Simulation summary

| Compound | Symmetry | Method | Theoretical least direct gap [eV] |
|---|---|---|---|
| scandium iridium chloride Sc₇IrCl₁₂ | R3̄, no. 148 | HSE06 | 0.36 |